Computed values

Calculations on HfTaTi2Se8 (space group C2/m) with r²SCAN+D3(BJ) yield a DOS within ~0.4 eV of E$_{F}$ of 0.395 states/eV per atom.

Calculations on substitutional zinc on the copper site (Zn$_{\mathrm{Cu}}$) (site 2 of 4) in Cu$_{3}$Pt (space group #166) (16.7% Zn doping) with OFR2 yield a DOS within ~0.4 eV of E$_{F}$ of 0.363 states/eV per atom.

Calculations on Au$_{7}$Pd$_{2}$Ca$_{3}$ (space group #12) with r²SCAN yield a DOS within ~0.4 eV of E$_{F}$ of 0.359 states/eV per atom.

With HSE, we obtain for substitutional zinc on the magnesium site (Zn$_{\mathrm{Mg}}$) in GaIn$_{9}$Mg$_{2}$ (space group #123) (on 1 of 4 sublattice sites) a DOS within ~0.4 eV of E$_{F}$ of 0.373 states/eV per atom.

With GGA-PBEsol, we obtain for L21 GaIr$_{2}$Mn a DOS within ~0.4 eV of E$_{F}$ of 0.540 states/eV per atom, a spin polarisation near the Fermi level of 88.79 % and a largest atomic spin magnetic moment of 3.375 μ_B.

With optB88-vdW, we obtain for substitutional antimony on the niobium site (Sb$_{\mathrm{Nb}}$) in cubic niobium monocarbide (on 1 of 16 sublattice sites) a DOS within ~0.4 eV of E$_{F}$ of 0.354 states/eV per atom.

Calculations on a neutral Al vacancy in AuCu3Al2 (space group C2/c) (48-atom cell) with HSE yield a DOS within ~0.4 eV of E$_{F}$ of 0.195 states/eV per atom.

With r²SCAN+rVV10, we obtain for substitutional lithium on the niobium site (Li$_{\mathrm{Nb}}$) in NbS (niobium monosulfide) (space group #156) (on 1 of 18 sublattice sites) a DOS within ~0.4 eV of E$_{F}$ of 0.534 states/eV per atom.

Calculations on Pd substituting for Co (site 3 of 3) in Ti2Co3Sn2 (space group R3m) (1 in 12) with r²SCAN yield a DOS within ~0.4 eV of E$_{F}$ of 0.490 states/eV per atom, a spin polarisation near the Fermi level of 32.80 %, a net spin magnetization integrated over the cell of 5.017 μ_B and a largest atomic spin magnetic moment of 1.334 μ_B.

With GGA-PBEsol, we obtain for Ni$_{3}$PdPt$_{4}$Ge$_{8}$ (space group #8) a DOS within ~0.4 eV of E$_{F}$ of 0.293 states/eV per atom.

With GAM, we obtain for TiZr$_{3}$SeTe$_{7}$ (space group #156) a DOS within ~0.4 eV of E$_{F}$ of 0.476 states/eV per atom.

With GGA-PBEsol, we obtain for TaMo3Se4Te4 (space group Cm) a DOS within ~0.4 eV of E$_{F}$ of 0.347 states/eV per atom.

Calculations on substitutional iron on the zirconium site (Fe$_{\mathrm{Zr}}$) (8-fold site) in Mn5Si3-type Zr$_{5}$Si$_{3}$ (space group #193) (on 1 of 20 sublattice sites) with r²SCAN+rVV10 yield a DOS within ~0.4 eV of E$_{F}$ of 0.488 states/eV per atom, a spin polarisation near the Fermi level of -1.09 %, a net spin magnetization integrated over the cell of 3.583 μ_B and a largest atomic spin magnetic moment of 2.853 μ_B.

Calculations on neutral oxygen in an interstitial position (O$_{\mathrm{i}}$) in Nb$_{4}$Ta$_{4}$CN$_{3}$ (space group #156) (supercell of 48 atoms) with HSE yield a DOS within ~0.4 eV of E$_{F}$ of 0.335 states/eV per atom.

With rVV10, we obtain for a neutral missing platinum atom (V$_{\mathrm{Pt}}$) in AlPd$_{5}$Pt$_{2}$ (space group #55) (supercell of 32 atoms) a DOS within ~0.4 eV of E$_{F}$ of 1.033 states/eV per atom.

Calculations on Ga$_{4}$Cd$_{3}$PtSr$_{2}$ (space group #115) with r²SCAN yield a DOS within ~0.4 eV of E$_{F}$ of 0.398 states/eV per atom.

With GGA-PBEsol, we obtain for a neutral Nb-on-Ta antisite in Ti3Ta2NbRu6 (space group I4/mmm) (24-atom cell) a DOS within ~0.4 eV of E$_{F}$ of 1.110 states/eV per atom.

With r²SCAN+rVV10, we obtain for hexagonal WC (space group P-6m2) a DOS within ~0.4 eV of E$_{F}$ of 0.145 states/eV per atom.

With r²SCAN+rVV10, we obtain for Mo$_{6}$Nb$_{2}$Ti (space group #162) a DOS within ~0.4 eV of E$_{F}$ of 0.681 states/eV per atom.

Calculations on a neutral Zr vacancy in HfZr2Zn3 (space group P4/mmm) (24-atom cell) with r²SCAN yield a DOS within ~0.4 eV of E$_{F}$ of 0.676 states/eV per atom.

Calculations on Bi$_{2}$Pd$_{2}$Sr (space group #2) with vdW-DF-cx yield a DOS within ~0.4 eV of E$_{F}$ of 0.479 states/eV per atom.

Calculations on substitutional scandium on the tantalum site (Sc$_{\mathrm{Ta}}$) (site 2 of 3) in VNb$_{2}$Ta$_{3}$C$_{6}$ (space group #156) (on 1 of 12 sublattice sites) with GGA-PBEsol yield a DOS within ~0.4 eV of E$_{F}$ of 0.366 states/eV per atom.

Calculations on Ir$_{4}$PdTi$_{11}$ (space group #71) (near pair) with r²SCAN yield a DOS within ~0.4 eV of E$_{F}$ of 1.152 states/eV per atom and a pair interaction energy (negative = attractive) of 0.868 eV.

With HISS, we obtain for a neutral missing selenium atom (V$_{\mathrm{Se}}$) (next to 2 Hf and 1 Ta) in TaHfTiSe$_{6}$ (space group #1) (supercell of 36 atoms) a DOS within ~0.4 eV of E$_{F}$ of 0.285 states/eV per atom.

With GGA-PBEsol, we obtain for a neutral missing zinc atom (V$_{\mathrm{Zn}}$) (site 1 of 2) in Zn$_{3}$Cu$_{2}$ (space group #43) (supercell of 30 atoms) (remark: doubtful) a DOS within ~0.4 eV of E$_{F}$ of 0.207 states/eV per atom.

With r²SCAN, we obtain for a neutral Sb vacancy in HfSbTe (space group C2/m) (30-atom cell) a DOS within ~0.4 eV of E$_{F}$ of 0.281 states/eV per atom.

With HSE, we obtain for Sb substituting for Bi in NiBiTe (space group P3m1) (1 in 9) a DOS within ~0.4 eV of E$_{F}$ of 0.328 states/eV per atom.

Calculations on IrSrSi (space group #129) with GGA-PBEsol yield a DOS within ~0.4 eV of E$_{F}$ of 0.487 states/eV per atom.

With EV93, we obtain for Sn$_{3}$InLa$_{3}$ (space group #12) a DOS within ~0.4 eV of E$_{F}$ of 0.702 states/eV per atom.

Calculations on substitutional germanium on the silicon site (Ge$_{\mathrm{Si}}$) in Ga$_{4}$Ba$_{3}$Si$_{2}$ (space group #12) (on 1 of 6 sublattice sites) with r²SCAN+SOC yield a DOS within ~0.4 eV of E$_{F}$ of 0.415 states/eV per atom.

Calculations on substitutional bromine on the sulfur site (Br$_{\mathrm{S}}$) in PtSbS (space group #198) (on 1 of 8 sublattice sites) with r²SCAN yield a DOS within ~0.4 eV of E$_{F}$ of 0.372 states/eV per atom.

Calculations on a neutral missing zirconium atom (V$_{\mathrm{Zr}}$) (7-fold site) in Pb$_{3}$Zr$_{5}$Sb (space group #193) (supercell of 36 atoms) with HSE yield a DOS within ~0.4 eV of E$_{F}$ of 0.457 states/eV per atom.